Computed values

formula, symmetry, method, result
hexagonal CSeY2, P63/mmc, r²SCAN, ∂E_g/∂p -23.4 meV/GPa; calculated band-gap deformation potential dE_g/d ln V 2.43 eV; calculated volume deformation potential of the minimum direct band gap 2.35 eV; bulk modulus under hydrostatic loading 104 GPa
triclinic CuF6Pb, P-1, r²SCAN, ∂E_g/∂p 44.3 meV/GPa; calculated band-gap deformation potential dE_g/d ln V -0.94 eV; calculated volume deformation potential of the minimum direct band gap -0.78 eV; d ln M/d ln V 0.02; bulk modulus under hydrostatic loading 21.3 GPa